First-principles data

formula & system & functional & remark & initial-state contribution to the O 1s binding energy shift from the average over O atoms in the defect-free film [eV] & initial-state oxygen 1s core-electron binding energy minus that of the same atom without the defect [eV] \\
\hline
amorphous gallium zinc oxide with an atomic Ga:Zn ratio of 2:1 & O atom (bonded to 2 Ga and 1 Zn; 3.07 Å from the defect) at an O vacancy holding one H (charge -1; as H on metal; the missing O was bonded to 3 Ga; nearest metals Ga at 1.6 Å, Ga at 1.7 Å, Ga at 2.2 Å, Zn at 3.3 Å and Ga at 3.5 Å) & r²SCAN & not checked against measurements; a learned potential made the glass; metals trap two of the electrons; without the cell's charged background, about 0.2 eV higher per unit of positive charge; with the core hole its sign may differ & -0.01 & -0.32 \\